First-principles data

compound, symmetry, case, functional, remark, result, lab value
ordered GeS0.5Te0.5, Cm, -2% biaxial strain in the (001) plane, DFT-r2SCAN, -, reciprocal of the direction-averaged inverse hole effective mass 0.372 m₀; ΔE vs. the undeformed cell 3.670 meV/atom; average in-plane stress (tensile positive) -1.125 GPa, -
ScAlO3 (scandium aluminate), C2/m, -, RPBE, doubtful, reciprocal of the direction-averaged inverse hole effective mass 2.401 m₀, -
PbSiCSe, R3m, at 2 GPa, DFT-PBE, doubtful, reciprocal of the direction-averaged inverse hole effective mass 0.576 m₀, -
ordered Sn0.5Si0.5C, P3m1, -1.2% biaxial strain in the (0001) plane, RPBE, -, reciprocal of the direction-averaged inverse hole effective mass 0.467 m₀, -
ferroselite (iron diselenide), -, -, DFT-r2SCAN, doubtful, reciprocal of the direction-averaged inverse hole effective mass 0.667 m₀, -
ZnLiCsF4, P4/mmm, -, DFT-r2SCAN, -, reciprocal of the direction-averaged inverse hole effective mass 1.720 m₀, -
TiSi4C5, P3m1, -, DFT-PBE, -, reciprocal of the direction-averaged inverse hole effective mass 0.747 m₀, -
AlGaIn2S6, P-6m2, -, PBE+D4, -, reciprocal of the direction-averaged inverse hole effective mass 0.913 m₀, -
demicheleite-(Br) (bismuth sulfobromide), -, +1.5% uniaxial strain along [010], PBE+D3(BJ), -, reciprocal of the direction-averaged inverse hole effective mass 0.742 m₀; ΔE vs. the undeformed cell 0.835 meV/atom; uniaxial normal stress (compression negative) 0.669 GPa, -
WSSe, P-6m2, -3% biaxial strain in the (0001) plane, vdW-DF-cx, -, reciprocal of the direction-averaged inverse hole effective mass 0.708 m₀; ΔE vs. the undeformed cell 30.97 meV/atom; average in-plane stress (tensile positive) -9.237 GPa, -
SrCdAsI, Pmm2, -, revPBE, doubtful, reciprocal of the direction-averaged inverse hole effective mass 2.313 m₀, -
SnSi11, Cm, -0.75% uniaxial strain along [001], DFT-PBE, -, reciprocal of the direction-averaged inverse hole effective mass 0.212 m₀; ΔE vs. the undeformed cell 0.538 meV/atom; uniaxial normal stress (compression negative) -1.084 GPa, -
HfNiSn (hafnium nickel tin), F-43m, on the lattice of HfPdSn, DFT-r2SCAN, -, reciprocal of the direction-averaged inverse hole effective mass 0.479 m₀; largest on-site spin moment 0.000 μ_B, -
AlNaSiO4, P6_3, -, DFT-PBEsol, doubtful, reciprocal of the direction-averaged inverse hole effective mass 1.978 m₀, -
SnWO5, I4mm, -, vdW-DF, doubtful, reciprocal of the direction-averaged inverse hole effective mass 1.704 m₀, -
HfZrTi2O8, P422, -1.5% uniaxial strain along [110], DFT-r2SCAN, doubtful, reciprocal of the direction-averaged inverse hole effective mass 1.868 m₀, -
SnBiSbS4, -, atomically thin sheet, DFT-r2SCAN, doubtful, reciprocal of the direction-averaged inverse hole effective mass 0.923 m₀, -
corundum-type indium(III) oxide, R-3c, -, mBJ, doubtful, reciprocal of the direction-averaged inverse hole effective mass 2.093 m₀, -
rutile titanium dioxide, -, -, DFT-r2SCAN, -, reciprocal of the direction-averaged inverse hole effective mass 2.559 m₀, "TiO2 (anatase, I41/amd): hole mass = 0.8 m_e (298 K)"
Li2GeS3 (lithium metathiogermanate), Cc, +2.25% shear strain between [001] and [010], DFT-PBE, doubtful, reciprocal of the direction-averaged inverse hole effective mass 0.828 m₀, -
Zn3Cd4BeS8, Pm, -, r2SCAN+D4, -, reciprocal of the direction-averaged inverse hole effective mass 0.538 m₀, -
GaSc2Y2N5, R3m, -2% biaxial strain in the (0001) plane, MS2, -, reciprocal of the direction-averaged inverse hole effective mass 0.511 m₀, -
LiBS2 (lithium metathioborate), P3m1, +1% uniaxial strain along [0001], DFT (LDA), -, reciprocal of the direction-averaged inverse hole effective mass 0.871 m₀; ΔE vs. the undeformed cell 0.486 meV/atom; uniaxial normal stress (compression negative) 1.238 GPa, -
orthorhombic LaScO3, Pnma, +2% biaxial strain in the (001) plane, DFT-PBE, -, reciprocal of the direction-averaged inverse hole effective mass 1.593 m₀, -